Within RPBE on rescaled rev-vdW-DF2 geometries, C49-TiSi₂(021), Si termination, with H in a subsurface interstitial site (axes a < c < b, the most weakly bound atom of an adsorbed layer of 9.8 H atoms/nm² (8 per cell), with the others left on the surface, most stable site up to 2.37 Å deep) (remark: the same calculation in rev-vdW-DF2 missed its lab check on pure metals; the real surface would probably be partly covered by its own adatoms; metastable, as a structure with another adatom moved lies lower) is found to have an energy difference ΔE with respect to H at the surface adsorption site of 1.07 eV. hydrogen interstitial in the subsurface region of Cu(100) (the most weakly bound atom of an adsorbed layer of 15.4 H atoms/nm² (9 per cell), with the others left on the surface, most stable site 2.15 to 4.3 Å deep) was studied in r²SCAN+rVV10 on rescaled rev-vdW-DF2 geometries (remark: the same calculation in rev-vdW-DF2 missed its lab check on pure metals; metastable, as a structure with another adatom moved lies lower), where its energy difference ΔE with respect to H at the surface adsorption site equals 0.35 eV.